BiClLu2O4 (Cmcm); PBE; calculated energy band gap 2.35 eV
Gd(OH)S·H2O (Cm); r2SCAN+rVV10; ρ 4.37 g/cm^3; E_hull (compound itself excluded from the hull) 28 meV atom⁻¹; cohesive energy 4.59 eV per atom